bare Ni(111) surface, surface Ni atom (bonded to 9 Ni, and to Cl of the adsorbate; level with the adsorbate-free surface's top heavy atom; one of 3 alike) beside reacted MoO2Cl2 (split into ClMoO2 (on Ni) and Cl (on Ni)), coverage 1.20 per nm² by r2SCAN+rVV10 (remark: other products may be lower) => d$_{min}$(Ni–Ni) 2.41 Å, maximum bond distance r$_{max}$(Ni–Ni) 2.51 Å, surface–adsorbate Ni–Cl bond length 2.28 Å